Computed values

## Bi4TeS5 in C2/m
derived from perturbation theory for the dielectric response (r2SCAN) results
largest principal refractive index: 4.52
average Bi BEC: 6.02 e

## In₂GeS in I4̄2d, No. 122
derived from perturbation theory for the dielectric response (r2SCAN) results
largest principal refractive index: 3.61
average In BEC: 2.40 e

## Mo₂FeTlO₈ in Pnma, No. 62
r2SCAN+U, with HSE06's ε∞ results
largest principal refractive index: 2.02